First-principles data

Q: What does HSE06 hybrid DFT give for a near-interface Ga vacancy, Al2O3 on (110) In0.5Ga0.5As (In0.5Ga0.5As side of interface 2, 9.1 Å in, lower In0.5Ga0.5As (110) face against Al2O3, 4 As first neighbours) (remark: one site in one model; one charge is only metastable; the defect moves or rebonds away from this site; this method missed its lab check)?
A: The trap energy ET − Ev in In0.5Ga0.5As band-edge reference, vertical transition +1 → 0 is 1.24 eV, the Franck-Condon relaxation energy in charge state 0 after the vertical transition from +1 is 0.42 eV, the trap energy ET − Ev in In0.5Ga0.5As band-edge reference, vertical transition 0 → +1 is 0.41 eV, the Franck-Condon relaxation energy in charge state +1 after the vertical transition from 0 is 0.41 eV and the ΔQ (+1/0) is 7.7 amu^½ Å.

Q: What does r2SCAN + one-dimensional multiphonon theory with HSE06 coupling give for the B–C complex (B_Si–C_Si) in β-Si3N4 (space group P6_3/m) (overall spin moment 1 μB when the defect charge is 0, 0 μB when it is -1, metastable arrangement when it is -1) (remark: the pair isn't bound at some charges; from an extrapolated curve; near or past the s-wave limit, so it only shows fast capture; such values missed their lab check badly, and real capture can be far faster)?
A: The hole capture cross section by direct multiphonon emission at room temperature for the defect in charge state -1 is 1.5e-13 cm².

Task: estimate the rev-vdW-DF2 result for the elementary step Si3H8* → SiH3SiH2SiH2* + H* on NbSi2(10-12) (Si termination) with CH3 pre-adsorbed at 7.8 per nm² (surface cell area 1.53 nm²) (remark: this method missed its lab check on clean surfaces' barriers; the surface itself rearranges; it may split as it lands; may include a further rebuilding of the surface; getting through the layer probably has a higher barrier; the top lies below the separated reactants or products).
Answer: intrinsic activation energy of the surface step, from the adsorbed reactant -0.02 eV

Q: What does rev-vdW-DF2//r2SCAN+rVV10 give for a neutral Sc atom on Ga's site in clean GaN(000-1)-(2×2) with Ga adatoms (1.05 nm² surface cell) (remark: r2SCAN+rVV10 missed its lab check)?
A: The segregation energy, sixth layer → adatom position, negative if favourable is -1.55 eV, the ΔE_seg(L6→L2), negative for favourable segregation is -1.20 eV and the energy of the atom in the fourth layer relative to the sixth layer is -0.05 eV.

Q: What does HSE06 on r2SCAN geometries give for an O vacancy with one H 2.2 Å away (charge 0; as H on metal; the missing O was bonded to 4 Zn; the metals nearest to the vacant site are Zn at 1.5 Å, Zn at 2.3 Å, Zn at 2.9 Å, Zn at 3.1 Å and Zn at 3.2 Å) in a-In–Ga–Zn–O with cation ratio In:Ga:Zn = 1:1:4 (remark: not checked against measurements; a learned potential made the glass; it may ionize in a larger cell; this form is never the stable one in HSE06)?
A: The rms EPR linewidth ΔB_rms (whole pattern, In, Ga and H hyperfine structure) is 5.7 mT, the overall ESR hyperfine broadening from In, Ga and H nuclei (standard deviation σ, single dominant nucleus excluded) is 4.8 mT and the spin PR (fraction of the ~160-atom supercell) is 0.043.

Task: estimate the transition-state theory on HSE06-D3(BJ)//r2SCAN+rVV10 with a CCSD(T) cluster correction result for the reaction O-SiH2Me* + NH3 → O-SiHMe(NH2)* + H2 (co-reactant's ligand exchange; following O-H* + SiH3Me → O-SiH2Me* + H2; the grafted Si is bonded to one O of the surface) on α-cristobalite SiO2(101) with 4.9 single silanols per nm² (1.63 nm² cell) (remark: r2SCAN+rVV10 missed its lab check on barriers; a higher saddle may lie on the way).
Answer: lg(k/s⁻¹) for passage over the barrier from the adsorbed state at 300 °C -2.5 and lg(k/s⁻¹) for passage over the barrier from the adsorbed state at 400 °C -0.6

Task: estimate the r2SCAN meta-GGA result for the Be–Ca complex (Be_Al–Ca_Al) in 2H-AlN (charge-state-specific ground-state geometry) (remark: the pair may not be bound; not checked against measurements).
Answer: relaxation volume at charge -2, Fermi level at the top of the valence band 8.7 Å3, trace of the relaxation volume tensor for q = -2, EF at the CBM -4.8 Å3, ∂E^f/∂ε_biax, (001) plane, tensile ε > 0, q = -2, EF = VBM -426 meV/% and formation energy change per unit tensile strain under [100] uniaxial stress, q = -2, EF at the valence band maximum -152 meV/%

Task: estimate the r2SCAN on HSE06 geometries result for Y on the Zr site in monoclinic ZrO2 (space group P2_1/c) (charge 0, spin 1/2, about C1 symmetry, nucleus: O with 3 Zr at 2.05 to 2.16 Å, 2.7 Å from the atom with the most spin) (remark: a lower, rearranged state exists; in a test radical the isotropic part was over 25% off the all-electron value).
Answer: a_iso(¹⁷O) -5.40 MHz and anisotropic ¹⁷O hyperfine coupling constant b (A∥ = a + 2b) -7.28 MHz

Q: What does DFT (PBEsol) give for C impurity at the Sigma 3 (111) symmetric tilt boundary about [1-10] in bcc Ta (one segregated atom for every 0.76 nm² of boundary) (remark: the same calculation in r2SCAN missed its lab check)?
A: The solute binding energy at the most stable site relative to an interstitial site in bulk Ta, negative if bound is -0.84 eV.

Q: What does r2SCAN+rVV10//rev-vdW-DF2 give for the reaction Rh(EtCp)(chd)* → Rh(EtCp)* + chd* on Rh(211) precovered with 11.2 H per nm² (1.78 nm² cell, chd: 1,3-cyclohexadiene) (remark: the same calculation in rev-vdW-DF2 missed its lab check on clean surfaces' barriers; the slab's lower magnetic state isn't used)?
A: The TS energy vs. gas-phase reactant is -3.45 eV and the coverage-induced shift of the transition-state energy from its clean-surface value, both relative to the gas phase is 0.64 eV.

Task: estimate the r2SCAN meta-GGA result for an O atom (of a hydroxyl; neighbours Zn at 2.07 Å (which has 4 O), In at 2.22 Å (6 O), In at 2.35 Å (6 O); H at 0.974 Å; 0.97 Å from the defect) at interstitial H (charge +1; as a hydroxyl; nearest metals Zn at 2.4 Å, In at 2.5 Å, Zn at 2.5 Å, In at 2.6 Å and Zn at 3.0 Å) in a-InZnO (In:Zn = 1:3) (remark: such values missed their lab check; a learned potential made the glass).
Answer: ¹⁷O quadrupolar coupling constant C_Q -5.60 MHz and asymmetry ηQ of the quadrupole coupling tensor 0.43

Q: What does RPBE//rev-vdW-DF2 give for the reaction Ir(C2H4)2(acac)* → Ir(C2H4)2* + acac* on Ir(211) precovered with 7.7 NH per nm² (1.82 nm² cell, acac: acetylacetonate) (remark: the barrier may be far too high, as the path may not begin at the reactant's lowest pose; DFT didn't follow the whole path; the reactant is unbound in this method, so this means little)?
A: The intrinsic activation energy of the surface step, from the adsorbed reactant is 2.31 eV.

Task: estimate the PBEsol ΔSCF on r2SCAN+rVV10 geometries result for a C atom (bonded to 2 H, O and C; one of 4 alike) of intact adsorbed Hf(OEt)4 on clean Mo(110) (coverage 0.65 × 10¹⁴ cm⁻²) (remark: its lab check passed, but had no case like this).
Answer: C 1s binding energy (referenced to the Fermi level, calibrated to one measured line) 286.05 eV

Task: estimate the r2SCAN + harmonic transition-state theory result for a C_3≡Si• defect near the interface of SiO2 on the polar faces of 4H-SiC (0.8 Å into the 4H-SiC from interface 1, the Si face, (0001), of 4H-SiC against SiO2, total charge 0, reaction: Si-H + H′2 → Si-H′ + HH′) (remark: one path at one site in one model; an end point may not be fully relaxed; the products have a lower arrangement; only H's modes are counted; no tunnelling; the same calculation in HSE06 missed its lab check).
Answer: kinetic isotope effect on the reverse rate constant, kH/kD, at 125 °C 2.4 and kinetic isotope effect on the reverse rate constant, kH/kD, at 400 °C 2.0

Task: estimate the PBEsol on r2SCAN geometries result for interstitial Pt (Pt_i) diffusion in MoN (space group Pnma) (cell edges ordered b < c < a) (remark: not checked against measurements; the perfect host can distort, which makes this less sure).
Answer: Em along [010] 3.05 eV, migration energy in the (100) plane 3.41 eV, upper bound on the migration barrier for three-dimensional diffusion 3.87 eV, transition-state solution energy of Pt, highest saddle, vs. elemental bulk Pt 10.93 eV, energy cost of the true interstitial over the most stable form, where it replaces a host atom on its site 1.49 eV and Em for the direct interstitial mechanism, solute never residing on a host site 2.41 eV

Task: estimate the rev-vdW-DF2 result for an ordered monolayer of the carboxylic acid C7H6O2 (R-COOH → RCOO* + H*, R = phenyl, H* on a surface anion) on bare hexagonal La2O3(0001) (3.74 molecules/nm², 2 per cell) (remark: not checked against measurements; includes a rearrangement of the surface).
Answer: SAM formation energy per molecule vs the unfunctionalized surface and gas-phase precursor (negative if exothermic) -2.16 eV and energy change per unit area on reaction of the gas with the uncoated surface (negative if energy is released) -8.1 eV/nm²

Q: What does r2SCAN meta-GGA give for W self-diffusion along the Σ9 (221)[1-10] symmetric tilt grain boundary in bcc W (remark: this method missed its lab check)?
A: The Em of the W vacancy along [1-10] is 0.83 eV and the Em of the W vacancy along [11-4] is 1.89 eV.

Task: estimate the r2SCAN ΔSCF result for the Ca–Zr complex (Ca_Y–Zr_Y) in cubic Y2O3 (space group Ia-3) (charge 0, on the Y site with 6 O at 2.28 Å and the Y site with 6 O at 2.25 to 2.33 Å, atom: Zr with 6 O at 2.06 to 2.23 Å, part of the defect) (remark: such values missed their lab check, which had only other elements).
Answer: Zr 3d BE shift referenced to the zirconium-on-yttrium defect with charge +1 -0.36 eV, Zr 3d initial-state CLS vs. Zr_Y (q = +1) -0.37 eV and final-state component of the Zr 3d CLS (vs. Zr_Y with q = +1) 0.01 eV

Task: estimate the r2SCAN meta-GGA result for wurtzite-phase GaN in which arsenic occupies 4.17% of the anion positions (mechanically free, Ga48N46As2 cell, homogeneous polarity inversion along the layered hexagonal pathway) (remark: the same calculation in r2SCAN+rVV10 missed its lab check; real films switch at far lower fields).
Answer: forward intrinsic coercive field (maximum-slope estimate from the switching path) 38.5 MV/cm and homogeneous-switching coercive field from the path's steepest slope, backward 38.5 MV/cm

Task: estimate the RPBE result for a single Ni adatom on 1.5% biaxially tensile-strained Ru(0001) (remark: not checked against measurements).
Answer: ΔE_hop, easy direction 0.285 eV

Task: estimate the ωB97M-V/SMD//B3LYP-D4 result for the HCl-assisted H2O2 oxidation of the Si-Si bond of the Si model cluster SiH(SiH3)F-SiH3 in aqueous solution (+3 explicit H2O, [preassociated etchant] = 1 M, stepwise oxidation) (remark: this method missed its lab check).
Answer: ΔG(separated reactants → reactant complex) at 25 °C 8.3 kJ mol⁻¹, ΔG of the adduct intermediate with respect to the separate reactants at 25 °C 64.9 kJ mol⁻¹, Gibbs energy of the second transition state relative to the separated reactants (2 Si-O bonds form, Si-Si breaks, O-O breaks and H transfer, 25 °C) 97.1 kJ/mol and Gibbs free energy of the product complex relative to the separated reactants at 25 °C -513.8 kJ mol⁻¹

Q: What does r2SCAN+rVV10 with HSE06 band edges give for Bi on the S site in rhombohedral MoS2 (substitutional site 3a, coordination number 3 with Mo ligands, mean bond length at the site 2.40 Å) (remark: this method missed its lab check)?
A: The q_max (stable charge states) is 0.00 e and the lowest charge state that is stable is -1 e.

Q: What does HSE06 hybrid DFT give for an As interstitial defect in Zn2SnO4 (space group P4_122) (remark: a lower state may be missing; this method missed its lab check)?
A: The lowest charge state that is stable is 0.00 e.

Q: What does rev-vdW-DF2 give for the reaction Ni(dmap)2* → Ni(CH3N(CH3)CHCH(CH3)O)(dmap)* + H* on Ni/Si-terminated NiSi(111) precovered with 2.6 N(CH3)2 per nm² (1.54 nm² cell, dmap: 1-dimethylamino-2-propoxide) (remark: this method missed its lab check on clean surfaces' barriers; the layer rearranges into a higher form than its reference, and a lower one may exist; any barrier to entering the layer is left out)?
A: The TS energy vs. gas-phase reactant is -0.47 eV.